{"formula": "rhombohedral ordered Sn0.0625Ge0.875Si0.0625", "sg": "#160", "xc": "r²SCAN", "unit-cell edge length a [Å]": 4.044, "cell length c [Å]": 79.24}
{"formula": "MoCoNi2", "sg": "I4/mmm", "xc": "r²SCAN", "unit-cell edge length a [Å]": 3.495, "cell length c [Å]": 7.491, "calculated density [g/cm3]": 9.879, "mean nearest-neighbour (NN) spacing [Å]": 2.472, "smallest interatomic separation [Å]": 2.472}
{"formula": "orthorhombic Al4CO4", "sg": "#36", "case": "Li(Al) (site 2 of 3), 1 out of 24", "xc": "HSE06", "unit-cell edge length a [Å]": 5.792, "lattice constant b [Å]": 8.488, "cell length c [Å]": 9.142, "lattice volume change on a per-atom basis [%]": 0.767}
{"formula": "monoclinic ordered Hf0.6Ti0.4Se2", "sg": "#12", "xc": "HSE06+D3", "unit-cell edge length a [Å]": 22.84, "lattice constant b [Å]": 3.669, "cell length c [Å]": 8.872, "calculated density [g/cm3]": 6.483, "mean nearest-neighbour (NN) spacing [Å]": 2.590, "β (conventional cell) [deg]": 101.7}
{"formula": "monoclinic Pd3SeSTe4", "sg": "#8", "case": "Sb(Te) (site 1 of 4), 1 out of 12", "xc": "r²SCAN", "unit-cell edge length a [Å]": 12.34, "lattice constant b [Å]": 3.957, "cell length c [Å]": 8.662, "mean distance between the dopant and its 3 nearest neighbours [Å]": 2.681, "lattice volume change on a per-atom basis [%]": -0.383}
{"formula": "orthorhombic Ag2Ba2AsSb", "sg": "#38", "xc": "r²SCAN", "unit-cell edge length a [Å]": 9.160, "lattice constant b [Å]": 4.752, "cell length c [Å]": 8.230, "calculated density [g/cm3]": 6.370, "mean nearest-neighbour (NN) spacing [Å]": 3.002, "mean Ba–neighbor distance (12 nearest neighbors) [Å]": 3.574}
{"formula": "tetragonal Y3Pt2Ni intermetallic", "sg": "#123", "case": "Cu(Ni), 25% Cu doping", "xc": "r²SCAN", "unit-cell edge length a [Å]": 3.460}
{"formula": "inverse Heusler CoMn2Ge", "case": "Cu(Co), 1 out of 8", "xc": "PBEsol", "remark": "doubtful", "unit-cell edge length a [Å]": 5.663, "mean distance between the dopant and its 8 nearest neighbours [Å]": 2.465, "lattice volume change on a per-atom basis [%]": 0.819}
{"formula": "L12 Rh3Ti", "case": "Re(Ti), 12.5% Re doping", "xc": "r²SCAN", "unit-cell edge length a [Å]": 3.819, "mean distance between the dopant and its 12 nearest neighbours [Å]": 2.674, "lattice volume change on a per-atom basis [%]": -0.125}
{"formula": "monoclinic NiCu7 intermetallic", "sg": "#10", "xc": "r²SCAN", "unit-cell edge length a [Å]": 4.344, "lattice constant b [Å]": 2.528, "cell length c [Å]": 8.351}
{"formula": "orthorhombic SnPb5S3Se3", "sg": "#25", "case": "P(S) (site 1 of 3), 1 out of 12", "xc": "r²SCAN", "unit-cell edge length a [Å]": 4.254, "lattice constant b [Å]": 6.061, "cell length c [Å]": 12.84, "mean distance between the dopant and its 6 nearest neighbours [Å]": 2.907, "lattice volume change on a per-atom basis [%]": -1.093}
{"formula": "trigonal HfZr2MoN4 (hafnium zirconium molybdenum nitride)", "sg": "#156", "case": "C(N) (next to 3 Hf and 3 Mo), 1 out of 16", "xc": "r²SCAN", "unit-cell edge length a [Å]": 3.091, "cell length c [Å]": 11.04, "mean distance between the dopant and its 6 nearest neighbours [Å]": 2.244, "lattice volume change on a per-atom basis [%]": 0.191}
{"formula": "monoclinic Cd5MgS4Te2", "sg": "#8", "case": "Au(Cd) (site 3 of 5), 1 out of 15", "xc": "r²SCAN", "unit-cell edge length a [Å]": 15.98, "lattice constant b [Å]": 4.212, "cell length c [Å]": 10.28, "mean distance between the dopant and its 4 nearest neighbours [Å]": 2.688, "lattice volume change on a per-atom basis [%]": -0.663}
{"formula": "Ag2MnSbSe4", "sg": "Pmn21", "case": "Bi substituting for Se (site 1 of 3), 6.25% Bi", "xc": "PBEsol", "unit-cell edge length a [Å]": 8.828, "lattice constant b [Å]": 6.951, "cell length c [Å]": 6.765, "mean distance between the dopant and its 4 nearest neighbours [Å]": 2.844, "lattice volume change on a per-atom basis [%]": 0.503}
{"formula": "B20 CoSi", "case": "Hf(Co), 6.25% Hf doping", "xc": "r²SCAN", "unit-cell edge length a [Å]": 4.452, "mean distance between the dopant and its 13 nearest neighbours [Å]": 2.642, "lattice volume change on a per-atom basis [%]": 4.810}
{"formula": "chalcopyrite AlAgTe2", "xc": "r²SCAN", "unit-cell edge length a [Å]": 6.378, "cell length c [Å]": 12.09, "experiment": "a = 6.309, c = 11.85 Å (chalcopyrite, 298 K)"}